Computed values

zb-GaN:Be,Hf with Be on 16.7% and Hf on 16.7% of cation sites, unstressed, disorder represented by a single Ga₃₂Be₈Hf₈N₄₈ quasirandom cell by r2SCAN+rVV10 -> mean q_B(Ga) 1.62 e, mean q_B(Hf) 2.31 e, mean q_B(Be) 1.73 e, mean q_B(N) -1.76 e
indium-doped GaN, hexagonal BN-like polymorph with planarity enforced, 16.7% cation-site doping, Ga₄₀In₈N₄₈ SQS supercell, one configuration, coherent with wurtzite (0001) at +1% biaxial strain by r2SCAN+rVV10 -> mean q_B(Ga) 1.69 e, mean q_B(In) 1.65 e, mean q_B(N) -1.68 e
rock salt GaN with Li on 8.33% of the cation sites and Ti on 16.7% of the cation sites, stress-free, one quasi-random Ga36Ti8Li4N48 cell by r2SCAN+rVV10 -> mean q_B(Ga) 1.75 e, mean q_B(Li) 0.89 e, mean q_B(Ti) 2.09 e, mean q_B(N) -1.73 e